Simulation summary

InAlP2 (P-4m2) with Ge on 3.12% of the P sites (6.8×10²⁰ cm⁻³), ordered alloy, periodic array of neutral dopants, at the undoped r2SCAN lattice, site symmetry mm2 by r2SCAN (remark: not checked against measurements) → avg. NN bond length at the Ge atom 2.540 angstrom, distance from Ge to its closest neighboring atom 2.439 angstrom, d_max(Ge–NN) 2.640 angstrom, displacement of the Ge atom from its ideal lattice site 0.12 angstrom, total magnetic moment per dopant 0.99 μB, mean bond distance between the atom to be replaced and its first neighbours in the perfect host crystal 2.463 angstrom
InGaAs2, recoiling As atom, CuAu-ordered zinc blende structure, bonded to 2 Ga and 2 In, 144-atom cell at 0 K, kicked about 3° off [111], 70° from pointing at a bonded neighbour, on a line that passes 2.2 Å from the As atom 3.3 Å ahead, one trajectory after a recoil of 9.95 eV by HSE06 on r2SCAN geometries (remark: not checked against measurements) → stored energy E_stored of the displacement damage after structural relaxation 5.63 eV